Simulation summary

reaction Ru(dmbd)(CO)3* → Ru(CO)3* + dmbd* on Ru(0001) precovered with 1.3 dmbd per nm², 1.59 nm² cell, dmbd: 2,3-dimethylbutadiene by harmonic transition-state theory on r2SCAN+rVV10//rev-vdW-DF2 (remark: the same calculation in rev-vdW-DF2 missed its lab check on clean surfaces' barriers; a ligand is bound by another atom than usual; a lower path may have been missed; only an estimate, as no saddle converged; may be too fast, as any rise to the separated fragments isn't counted) -> log10 of the forward rate coefficient in s⁻¹ at 200 °C -0.7, log10 of the forward rate coefficient in s⁻¹ at 300 °C 2.0, log10 of the forward rate coefficient in s⁻¹ at 400 °C 4.0
MoO₂(acac)* → MoO₂* + acac* on Mo(110), acac: acetylacetonate by harmonic transition-state theory on r2SCAN+rVV10//rev-vdW-DF2 (remark: the same calculation in rev-vdW-DF2 missed its lab check on barriers; the barrier may be too low, as DFT didn't follow the whole path; an earlier saddle may be higher) -> log10 of the forward rate coefficient in s⁻¹ at 200 °C 3.6, log10 of the forward rate coefficient in s⁻¹ at 300 °C 5.5, log10 of the forward rate coefficient in s⁻¹ at 400 °C 6.8, log10 of the reverse reaction rate per site in s⁻¹ at unit coverages and 300 °C 1.9